Computed values

[DFT (LDA)] (1 1 0) tetragonal Mo3Cr surface (space group P4/mmm, tetragonal), 8.7 Å thick film (remark: doubtful: it includes the strain energy of another functional's geometry): surface formation energy = 3.2 J/m²